Simulation summary

| crystal | space group | system | method | remark | result |
|---|---|---|---|---|---|
| CoPdSi4 | R-3m | (11-20) surface, 7.7 Å film | r²SCAN | - | average DOS within approximately ±0.2 eV of the Fermi level 0.375 states/eV per atom |
| monoclinic Nb$_7$TaAs$_3$P$_5$ | C2 | point defect V$_{\mathrm{As}}^{0}$ (next to 4 Nb and 2 Ta), 32-atom simulation cell, with respect to the elemental phases | SOGGA | doubtful: it includes the strain energy of another functional's geometry | formation energy E$_f$ 4.36 eV |
| monoclinic CdK$_2$AsH | P2$_1$/m | point defect O$_{\mathrm{i}}^{0}$, 30-atom simulation cell, with respect to the elemental phases | HSE06 | - | formation energy E$_f$ -3.32 eV |
| tetragonal Ni$_2$ErP$_2$ | I4/mmm | - | r2SCAN+SOC | - | average DOS within approximately ±0.4 eV of the Fermi level 0.740 states/eV per atom; largest atomic spin magnetic moment 2.694 μB; maximum absolute local orbital moment 1.023 μB |
| monoclinic AuCs$_4$HCl$_2$ | P2/m | point defect S$_{\mathrm{Cl}}$ (site 1 of 2), site fraction 1/8 | r2SCAN+rVV10 | - | cell spin magnetic moment 1 μB; largest atomic spin magnetic moment 0.804 μB |
| orthorhombic HfUCsTe$_5$ | Pmma | - | PET-OMat-S (machine-learned potential) | - | ΔH$_f$ -0.84 eV/atom |
| monoclinic Zn$_9$Ca$_2$Sr | C2/m | point defect Hg$_{\mathrm{Zn}}$ (site 3 of 3), site fraction 1/27 | r²SCAN | - | a-axis lattice constant 9.670 Å; b-axis length 5.505 Å; c-axis length 9.183 Å; doped-site bond distance d$_{avg}$, averaged over the 7 nearest neighbours 2.830 Å; volume change per atom 1.126 % |
| MgBeSn2As4 | I-4 | (100) surface, 11.6 Å film | r2SCAN+D3(BJ) | - | specific surface energy 0.97 J m⁻² |